DFT results

PBE+D3(BJ) run on W2Se3Te (P3m1), P substituting for Te, 25% P finished: lattice constant a = 3.317 Å, lattice parameter c = 12.90 Å, average nearest-neighbor distance at the 3-coordinate dopant site = 2.423 Å, relative variation of the volume per atom = -1.834 %
DFT-PBE run on Si4GeSn3 (Cm), Bi substituting for Ge, 1 in 4 finished: lattice constant a = 8.458 Å, length of lattice vector b = 8.511 Å, lattice parameter c = 5.980 Å, average nearest-neighbor distance at the 4-coordinate dopant site = 2.807 Å, relative variation of the volume per atom = 2.428 %
DFT-PBE run on InGa5N6 (P3m1), As substituting for N (site 1 of 6), 1 in 18 finished: lattice constant a = 3.322 Å, lattice parameter c = 16.30 Å, average nearest-neighbor distance at the 4-coordinate dopant site = 2.324 Å, relative variation of the volume per atom = 4.316 %
PBE+D3(BJ) run on NbS4W (P-3m1, no. 164), In incorporated on the W sublattice, 25% In doping finished: lattice constant a = 3.260 Å, lattice parameter c = 24.14 Å, average nearest-neighbor distance at the 6-coordinate dopant site = 2.580 Å, relative variation of the volume per atom = 2.829 %